Computed values

Al8 Ni1 Sc2 in No. 123, (0 0 1)-oriented surface, terminated by 2 Al over Ni and, on the other side, terminated by ScAl over 2 Al by r2SCAN -> mean surface energy γ 1.46 J m⁻², isotropic part of the mean tensile surface stress 2.4 N/m
Ge1 Os1 Sc1 in No. 189, (11-20)-oriented surface, terminated by 2 Os over 3 Ge and, on the other side, terminated by Os over 2 Sc by r2SCAN -> mean surface energy γ 2.33 J m⁻², isotropic part of the mean tensile surface stress 0.7 N/m
Al9 Mn2 in No. 14, (0 0 1)-oriented surface, terminated by a half layer of Al over 3 Al and, on the other side, terminated by a half layer of Al over Mn by r2SCAN -> mean surface energy γ 1.24 J m⁻², isotropic part of the mean tensile surface stress 0.9 N/m
12R-Cs$_2$NaAlF$_6$, (10-11)-oriented surface, terminated by 0.5 F (out of 3 F) over F and, on the other side, terminated by 2.5 F (out of 3 F) over Cs by r2SCAN -> mean surface energy γ 0.57 J m⁻², E$_{SS}$ − E$_V$ (filled surface states) 1.20 eV, energy of the lowest unoccupied surface state below the CBM 1.01 eV, isotropic part of the mean tensile surface stress 0.0 N/m
ordered BaHf$_{0.125}$Ti$_{0.875}$O$_3$ in No. 107, (1 1 0)-oriented surface, terminated by a half layer of O over Ba$_4$Ti$_4$O$_4$ and, on the other side, terminated by a half layer of O over Ba$_4$HfTi$_3$O$_4$ by r2SCAN -> mean surface energy γ 1.29 J m⁻², E$_{SS}$ − E$_V$ (filled surface states) 0.21 eV, isotropic part of the mean tensile surface stress -0.2 N/m
Mo1 Sn2 in No. 180, (10-10)-oriented surface, terminated by Mo$_2$Sn$_4$ over Sn and, on the other side, terminated by Sn over 2 Sn by r2SCAN -> mean surface energy γ 1.17 J m⁻², isotropic part of the mean tensile surface stress 1.3 N/m
Rh1 Si3 Y3 in No. 12, (0 0 1)-oriented surface, terminated by Y over Si and, on the other side, terminated by YSi over YSi by r2SCAN -> mean surface energy γ 1.29 J m⁻², isotropic part of the mean tensile surface stress 1.7 N/m
In2 Ir2 Pd1 Sn1 Y3 in No. 38, (1 3 1)-oriented surface, terminated by 0.5 Pd (out of PdIn) over 2 Ir and, on the other side, terminated by Pd$_{0.5}$In (out of PdIn) over Y by r2SCAN -> mean surface energy γ 1.23 J m⁻², isotropic part of the mean tensile surface stress 1.1 N/m
NdCuIn in P-62m, (11-21) surface, ending in CuIn over Nd and, on the other side, ending in 2 Cu over 2 Nd by r2SCAN -> mean surface energy γ 1.07 J m⁻², isotropic part of the mean tensile surface stress 1.1 N/m
Al6 Tc1 in No. 63, (0 0 1)-oriented surface, terminated by a half layer of Al over 2 Al and, on the other side, terminated by a half layer of Al over TcAl$_2$ by r2SCAN -> mean surface energy γ 1.52 J m⁻², isotropic part of the mean tensile surface stress 1.7 N/m
Ni12 P7 Y2 in No. 174, (11-20)-oriented surface, terminated by Y (out of Y$_2$P) over NiP and P and, on the other side, terminated by Ni over YP (out of Y$_2$P), Ni, NiP and Ni$_2$P by r2SCAN -> mean surface energy γ 1.61 J m⁻², isotropic part of the mean tensile surface stress 0.9 N/m
LiSCN in Pnma, (111) surface, ending in S (out of LiS) over LiN, S, C, C and LiN and, on the other side, ending in S over Li (out of LiS) and C by r2SCAN -> mean surface energy γ 0.12 J m⁻², isotropic part of the mean tensile surface stress 0.2 N/m
Ca6 Ga2 O1 in No. 14, (0 0 1)-oriented surface, terminated by Ca over 2 Ga and, on the other side, terminated by 2 Ca over O by r2SCAN -> mean surface energy γ 0.71 J m⁻², isotropic part of the mean tensile surface stress 0.1 N/m
C$_{12}$H$_8$Hg$_2$I$_4$N$_6$ in No. 2, (1 1 -1)-oriented surface, terminated by I (out of HgNI) over Hg (out of HgNI), I, H (out of CH$_3$), CH$_2$ (out of CH$_3$) and 2 C and, on the other side, terminated by H (out of CH$_3$) over CH$_2$ (out of CH$_3$), 2 C, CN, CH, NI (out of HgNI), C, N, N, C, HgN (out of HgNI) and I by r2SCAN+rVV10 -> mean surface energy γ 0.20 J m⁻², isotropic part of the mean tensile surface stress 0.1 N/m
Mo1 Pt2 Si3 in No. 26, (0 0 1)-oriented surface, terminated by Si over MoPt$_2$ and, on the other side, terminated by 2 Si over MoPt$_2$ by r2SCAN -> mean surface energy γ 2.23 J m⁻², isotropic part of the mean tensile surface stress 1.9 N/m
Ho5 Mg24 in No. 217, (1 0 0)-oriented surface, terminated by Ho over 2 Mg and, on the other side, terminated by 2 Mg over 4 Mg by r2SCAN -> mean surface energy γ 0.90 J m⁻², isotropic part of the mean tensile surface stress 0.4 N/m